Calculated properties

Formula  Space group  Case  Method  Result
trigonal CaSr₂S₃  P3̄m1  n-type carriers  r²SCAN+SOC  Seebeck coefficient S at T = 300 K and doping concentration 1e+18 cm⁻³ -498 μV K⁻¹; Seebeck coefficient S at T = 300 K and doping concentration 1e+19 cm⁻³ -303 μV K⁻¹; Seebeck coefficient S at T = 300 K and doping concentration 1e+20 cm⁻³ -127 μV K⁻¹; Seebeck coefficient S at T = 300 K and doping concentration 1e+21 cm⁻³ -33 μV K⁻¹
monoclinic NiZnP₄O₁₂  C2/c  -  r²SCAN+U  maximum phonon frequency 1378 cm-1; highest long-wavelength LO phonon frequency ω_LO 1364 cm-1; average phonon frequency ⟨ω⟩ 522 cm-1; equivalent Debye temperature for the first phonon frequency moment 1002 K; width of the widest forbidden frequency range between phonon bands 122 cm-1; zero-point vibrational energy (ZPVE) 97.1 meV/atom